| compound | space group | system | functional | result |
|---|---|---|---|---|
| ordered Zr0.2Ti0.8N | I4/m | - | MACE-MPA-0 (machine-learned potential) | atomic volume 10.2 Å^3/atom |
| ordered W0.5Mo0.5N | Pmm2 | -0.75% axial strain in the [010] direction | r²SCAN | softest optical mode frequency at q = 0 (negative if unstable) 110.7 cm^-1 |
| HfZrSn2O8 | Pm | - | PET-OMat-S (machine-learned potential) | incompressibility 35 GPa |
| W4FeNiB4 | C2/m | ε_biax = -3% in the (100) plane | MACE-MPA-0 (machine-learned potential) | atomic volume 10.1 Å^3/atom |
| MnFeNi2 | P4mm | - | MACE-MPA-0 (machine-learned potential) | atomic volume 11.3 Å^3/atom |
| NbN | P63mc | - | BLYP | density of electronic states g(E) within roughly 0.2 eV on either side of the Fermi level 0.315 states/eV per atom; mean Fermi speed 3.132 10⁵ m/s |
| Fe5Co4Ni | R-3m | - | MACE-MPA-0 (machine-learned potential) | modulus of rigidity (Hill average) 92.12 GPa; polycrystalline Young's modulus (Hill) 239.5 GPa; elastic stiffness c11 355.1 GPa; elastic stiffness c12 136.7 GPa; elastic stiffness c13 105.4 GPa; elastic stiffness c33 389.4 GPa |
| Fe2Co3Pt3 | P-4m2 | -2.4% axial strain in the [001] direction | PBE | density of electronic states g(E) within roughly 0.2 eV on either side of the Fermi level 0.792 states/eV per atom; spin polarization around the Fermi energy -49.95 %; largest single-site spin moment (m_max) 2.981 μ_B; E_strained − E_unstrained 3.787 meV/atom; σ_uniaxial (tensile > 0) -3.856 GPa |